Simulation summary

Cs$_2$MnBr$_6$ (Fm$\bar{3}$m) by DFT-PBEsol -> shear modulus (Hill average) 6.34 GPa, Young's modulus (Hill average) 16.03 GPa, elastic constant C11 17.55 GPa, elastic constant C12 8.22 GPa, elastic constant C44 7.79 GPa, largest spin moment on one atom 2.958 μB
ZrCo$_2$Ni$_4$ (I4/mmm) by PET-OMat-S (machine-learned potential) -> shear modulus (Hill average) 66.71 GPa, Young's modulus (Hill average) 177.9 GPa, elastic constant C11 248.8 GPa, elastic constant C12 173.5 GPa, elastic constant C13 108.9 GPa, elastic constant C33 323.4 GPa
SrRh2Sn2 (I4/mmm) by PET-OMat-S (machine-learned potential) -> shear modulus (Hill average) 28.46 GPa, Young's modulus (Hill average) 75.27 GPa, elastic constant C11 104.3 GPa, elastic constant C12 54.09 GPa, elastic constant C13 55.01 GPa, elastic constant C33 99.73 GPa
CrSeI (Pmmn) by rVV10 -> shear modulus (Hill average) 19.95 GPa, Young's modulus (Hill average) 48.96 GPa, largest spin moment on one atom 2.949 μB, Poisson's ratio (Hill average) 0.227
Ti6CrIr5 (Cmmm) by PET-OMat-S (machine-learned potential) -> shear modulus (Hill average) 60.23 GPa, Young's modulus (Hill average) 164.9 GPa, highest zone-centre vibration of the computed cell 329.8 cm⁻¹, Poisson's ratio (Hill average) 0.369, longitudinal speed of sound in a polycrystal 4.892 km/s, transverse speed of sound in a polycrystal 2.227 km/s
Cs2Pt3S4 (Fmmm) by DFT-PBEsol -> shear modulus (Hill average) 9.71 GPa, Young's modulus (Hill average) 25.75 GPa, Poisson's ratio (Hill average) 0.327, longitudinal speed of sound in a polycrystal 2.346 km/s, transverse speed of sound in a polycrystal 1.191 km/s, elastic Debye temperature 133.5 K
MgZr3 (Pmmn) by EAM (force field) -> shear modulus (Hill average) 35.10 GPa, Young's modulus (Hill average) 95.19 GPa, Poisson's ratio (Hill average) 0.356, longitudinal speed of sound in a polycrystal 5.338 km/s, transverse speed of sound in a polycrystal 2.526 km/s, elastic Debye temperature 299.8 K
Ag3Te2 (P-421m) by PET-OMAD-S (machine-learned potential) -> shear modulus (Hill average) 13.53 GPa, Young's modulus (Hill average) 37.40 GPa, elastic constant C11 68.52 GPa, elastic constant C12 37.37 GPa, elastic constant C13 47.75 GPa, elastic constant C33 81.34 GPa